When SnNbHfS6 (P312) is calculated with PBEsol+DMFT, the maximum dynamically screened moment of a d shell in the paramagnetic state is 0.143 μB, the largest unscreened (instantaneous) d-shell local moment is 1.654 μB and the mass enhancement factor is 1.090.
We ran PBEsol+DMFT on corundum-type titanium(III) oxide and found that its maximum dynamically screened moment of a d shell in the paramagnetic state is 0.156 μB and its largest unscreened (instantaneous) d-shell local moment is 1.329 μB.
When WVGe4 (110) (P4/mmm) (d_slab = 4.6 Å) is calculated with PBEsol+DMFT, the maximum dynamically screened moment of a d shell in the paramagnetic state is 1.353 μB, the largest unscreened (instantaneous) d-shell local moment is 2.334 μB and the mass enhancement factor is 1.723.
We ran PBEsol+DMFT on a sheet of VMn3Te8 (R-3m) (2 layers) and found that its maximum dynamically screened moment of a d shell in the paramagnetic state is 3.211 μB and its largest unscreened (instantaneous) d-shell local moment is 3.423 μB.
We ran PBEsol+DMFT on TaNiO4 (110) (I41md) (d_slab = 7.0 Å) and found that its maximum dynamically screened moment of a d shell in the paramagnetic state is 1.027 μB and its largest unscreened (instantaneous) d-shell local moment is 1.380 μB.
We ran PBEsol+DMFT on V substituting for Ti in ZnTiN2 (Pna21) (1 in 8) and found that its maximum dynamically screened moment of a d shell in the paramagnetic state is 0.935 μB and its largest unscreened (instantaneous) d-shell local moment is 1.675 μB.
We ran PBEsol+DMFT on a neutral Al vacancy in TiCoAl (I4mm) (27-atom cell) and found that its maximum dynamically screened moment of a d shell in the paramagnetic state is 0.246 μB and its largest unscreened (instantaneous) d-shell local moment is 1.650 μB.
We ran PBEsol+DMFT on Al2Co3Si (110) (P4/mmm) (d_slab = 7.9 Å) and found that its maximum dynamically screened moment of a d shell in the paramagnetic state is 0.321 μB, its largest unscreened (instantaneous) d-shell local moment is 1.389 μB and its mass enhancement factor is 1.487.
We ran PBEsol+DMFT on a neutral Sb-on-Se antisite in CrSbSe (P213) (24-atom cell) and found that its maximum dynamically screened moment of a d shell in the paramagnetic state is 3.578 μB and its largest unscreened (instantaneous) d-shell local moment is 3.764 μB.
We ran PBEsol+DMFT on Bi substituting for Cu in Ba2CuO3 (Immm) (20% Bi) and found that its maximum dynamically screened moment of a d shell in the paramagnetic state is 0.339 μB and its largest unscreened (instantaneous) d-shell local moment is 0.857 μB.
We ran PBEsol+DMFT on IrNiSi (P4/nmm) and found that its maximum dynamically screened moment of a d shell in the paramagnetic state is 0.091 μB and its largest unscreened (instantaneous) d-shell local moment is 0.986 μB.
When Ti2HfO (100) (Cmmm) (d_slab = 9.2 Å) is calculated with PBEsol+DMFT, the maximum dynamically screened moment of a d shell in the paramagnetic state is 0.305 μB, the largest unscreened (instantaneous) d-shell local moment is 1.608 μB and the mass enhancement factor is 1.245.
When VAu8 (I4/mmm) is calculated with PBEsol+DMFT (remark: not the ground state), the maximum dynamically screened moment of a d shell in the paramagnetic state is 3.216 μB and the largest unscreened (instantaneous) d-shell local moment is 3.401 μB.
We ran PBEsol+DMFT on ZrRu2PbO6 (R3) and found that its maximum dynamically screened moment of a d shell in the paramagnetic state is 0.745 μB and its largest unscreened (instantaneous) d-shell local moment is 1.426 μB.
We ran PBEsol+DMFT on an Al-on-B substitution (Al_B) in hexagonal niobium diboride (x_Al = 12.5%) and found that its maximum dynamically screened moment of a d shell in the paramagnetic state is 0.079 μB and its largest unscreened (instantaneous) d-shell local moment is 1.692 μB.
We ran PBEsol+DMFT on a Zn-on-Au substitution (Zn_Au) in AuFe4Ta (F-43m) (1 of 4 replaced) and found that its maximum dynamically screened moment of a d shell in the paramagnetic state is 1.403 μB and its largest unscreened (instantaneous) d-shell local moment is 2.176 μB.
When NiCo3Si2 (Pmn21) is calculated with PBEsol+DMFT, the maximum dynamically screened moment of a d shell in the paramagnetic state is 0.320 μB and the largest unscreened (instantaneous) d-shell local moment is 1.407 μB.
When a Bi-on-Pt substitution (Bi_Pt) (site 1 of 2) in Pt3VS8 (P-3m1) (1 of 9 replaced) is calculated with PBEsol+DMFT, the maximum dynamically screened moment of a d shell in the paramagnetic state is 1.239 μB and the largest unscreened (instantaneous) d-shell local moment is 2.056 μB.
When a neutral W interstitial (W_i) in ordered VW0.5Mo0.5S4 (P-6m2) (36 atoms/cell) is calculated with PBEsol+DMFT, the maximum dynamically screened moment of a d shell in the paramagnetic state is 0.472 μB and the largest unscreened (instantaneous) d-shell local moment is 1.829 μB.
We ran PBEsol+DMFT on CuNi3Fe2 (P4/mmm) and found that its maximum dynamically screened moment of a d shell in the paramagnetic state is 2.088 μB and its largest unscreened (instantaneous) d-shell local moment is 2.509 μB.
We ran PBEsol+DMFT on an Ir-on-Co substitution (Ir_Co) in AlCuCoTa (F-43m) (1 of 8 replaced) and found that its maximum dynamically screened moment of a d shell in the paramagnetic state is 0.139 μB and its largest unscreened (instantaneous) d-shell local moment is 1.431 μB.
We ran PBEsol+DMFT on Al substituting for Mn in β-MnO2 (P42/mnm) (1 in 8) and found that its maximum dynamically screened moment of a d shell in the paramagnetic state is 2.789 μB and its largest unscreened (instantaneous) d-shell local moment is 3.030 μB.
We ran PBEsol+DMFT on a Pd-on-Al substitution (Pd_Al) in manganese aluminum boride MAB phase (1 of 5 replaced) and found that its maximum dynamically screened moment of a d shell in the paramagnetic state is 1.120 μB and its largest unscreened (instantaneous) d-shell local moment is 2.217 μB.
We ran PBEsol+DMFT on the (100) surface of SmCoGe (Pnma) (10.9 Å film) and found that its maximum dynamically screened moment of a d shell in the paramagnetic state is 0.200 μB, its largest unscreened (instantaneous) d-shell local moment is 1.454 μB and its mass enhancement factor is 1.246.